{"compound": "InAlCuAgTe4", "space_group": "I-4, tetragonal", "method": "DFT (PBEsol)", "volume [Å³ per atom]": 29.7}
{"compound": "Cs2CuAuCl6", "space_group": "I4/mmm", "method": "MACE-MPA-0 (machine-learned potential)", "volume [Å³ per atom]": 30.5}
{"compound": "Al4CuNi2", "space_group": "Amm2, orthorhombic", "method": "PET-OMat-S (machine-learned potential)", "volume [Å³ per atom]": 13.4}
{"compound": "CaO2", "space_group": "C2/c, monoclinic", "method": "DFT (PBEsol)", "volume [Å³ per atom]": 12.1}
{"compound": "SnTi2TaS8", "space_group": "P2/m, monoclinic", "method": "r²SCAN+D3(BJ)", "volume [Å³ per atom]": 20.2}
{"compound": "CdHg2Te3", "space_group": "I-4m2", "method": "r2SCAN meta-GGA", "volume [Å³ per atom]": 35.4}
{"compound": "GaCuHf4", "space_group": "P4/mcc, tetragonal", "method": "r2SCAN meta-GGA", "volume [Å³ per atom]": 19.1}
{"compound": "Al3MnZr3Si2", "space_group": "P-62m, hexagonal", "method": "r2SCAN meta-GGA", "volume [Å³ per atom]": 16.6}
{"compound": "Au2AgPd5", "space_group": "Cmmm, orthorhombic", "method": "r²SCAN+rVV10", "volume [Å³ per atom]": 15.6}
{"compound": "RuTa5", "space_group": "P4/mmm, tetragonal", "method": "r2SCAN meta-GGA", "volume [Å³ per atom]": 17.2}
{"compound": "PtCoReV", "space_group": "P2/m, monoclinic", "method": "MACE-MPA-0 (machine-learned potential)", "volume [Å³ per atom]": 13.4}
{"compound": "ordered Sr0.5Ca1.5Zn", "space_group": "P4/mmm, tetragonal", "method": "PET-OMAD-S (machine-learned potential)", "volume [Å³ per atom]": 30.5}